Simulation summary

The (010) face of In$_{3}$Al$_{2}$P$_{3}$Sb$_{2}$ [Cm] (8.4 Å thin film) was studied in HSEsol, where its calculated band gap equals 1.71 eV. LaZrNbN$_{3}$ [P2$_{1}$/m] was studied in DFT-r2SCAN, where its calculated band gap equals 0.00 eV. Within DFT-r2SCAN, the (110) face of AgZn$_{4}$ [Immm] (9.2 Å thin film) is found to have a calculated band gap of 0.00 eV. Within DFT-r2SCAN, the (100) face of lead ferrotantalate [I4/m] (8.4 Å thin film) (remark: not the ground state) is found to have a calculated band gap of 0.86 eV. Zr$_{4}$SeS$_{3}$ [I4mm] was studied in SOGGA, where its calculated band gap equals 0.00 eV. Within DFT-HSE06, Ba$_{2}$Al$_{3}$GaO$_{8}$ [P3] is found to have a calculated band gap of 5.41 eV. A (100) film of Nb2Se (about 14 Å thick, with V for the outermost Nb) was studied in DFT-HSE06, where its calculated band gap equals 0.00 eV. Within r2SCANh, Ti3Ni2Pt2Bi4 [C2] is found to have a calculated band gap of 0.91 eV. Within DFT-HSE06, Ag$_{4}$TeSe$_{5}$ [I4/m] is found to have a calculated band gap of 0.00 eV. Within DFT-HSE06, the (11-20) surface of Ca4In3 [R-3] (14.5 Å film) is found to have a calculated band gap of 0.00 eV. SrScAgTe$_{3}$ [P2$_{1}$/m] was studied in HISS+SOC, where its calculated band gap equals 1.12 eV. magnesium boronitride [P4/mmm] was studied in DFT-HSE06, where its calculated band gap equals 1.32 eV. Within SCAN+rVV10, the (10-10) surface of Sr2CdO3 [P-3m1] (12.3 Å film) is found to have a calculated band gap of 1.83 eV. TiSnS3Se [Cm] was studied in HISS (remark: doubtful), where its calculated band gap equals 0.75 eV. The (110) face of MgSc$_{4}$Ag [P4/mmm] (9.2 Å thin film) was studied in HSE12, where its calculated band gap equals 0.00 eV. Within DFT-HSE06, the (0001) face of TaSn$_{2}$ [P6$_{2}$22] (12.3 Å thin film) is found to have a calculated band gap of 0.00 eV. Within DFT-r2SCAN, LaY$_{3}$AgAu [I4/mmm] is found to have a calculated band gap of 0.00 eV. Ti$_{8}$AlSb$_{2}$ [C2/m] was studied in DFT-HSE06, where its calculated band gap equals 0.00 eV. lutetium cobalt oxide perovskite [Pnma] was studied in DFT-HSE06, where its calculated band gap equals 3.16 eV. A sheet of Mo2VSe6 [Cm] (1 layer) was studied in DFT-HSE06, where its calculated band gap equals 0.71 eV. The (110) face of La$_{2}$InGa [P4/mmm] (10.7 Å thin film) was studied in PBEsol+D3(BJ), where its calculated band gap equals 0.00 eV. Na2NiSe2 [Cmc21] was studied in LC-ωPBE, where its calculated band gap equals 6.72 eV. A (010) slab of RuCuO$_{4}$ (approximately 9 Å in thickness, {100}-oriented with respect to the parent tetragonal axes) was studied in DFT-HSE06, where its calculated band gap equals 0.00 eV. The (100) face of BaNi$_{2}$Si [Pmmn] (10.0 Å thin film) was studied in DFT-r2SCAN, where its calculated band gap equals 0.00 eV. The (100) surface of YNi2Al2 [I4/mmm] (6.0 Å film) was studied in DFT-r2SCAN, where its calculated band gap equals 0.00 eV. A (010) slab of NiYb (thickness ≈ 10 Å) was studied in DFT-PBEsol, where its calculated band gap equals 0.00 eV. The (010) face of orthorhombic perovskite bismuth indate [Pna2$_{1}$] (11.3 Å thin film) was studied in DFT-HSE06, where its calculated band gap equals 3.72 eV. Within DFT-PBEsol, HfZr5C2P2 [Amm2] is found to have a calculated band gap of 0.00 eV. LiBaBi [P4/nmm] was studied in HISS, where its calculated band gap equals 0.77 eV. Within DFT-r2SCAN, the (001) face of ZrVGe [I4/mmm] (21.6 Å thin film) is found to have a calculated band gap of 0.00 eV. Within HISS, the (010) surface of Ni5Ge [Cmmm] (15.5 Å film) is found to have a calculated band gap of 0.00 eV. β-strontium carbodiimide was studied in HISS, where its calculated band gap equals 4.92 eV.